| Formula | Method | Remark | Charge on Nb in the first product from Hirshfeld population analysis [e] |
|---|---|---|---|
| abstraction reaction Nb(CH₃)₃Cl₂ + H → Nb(CH₂)(CH₃)₂Cl₂ + H₂ in the gas phase | ωB97X-D3(BJ) | a species has a lower, rearranged form | 0.76 |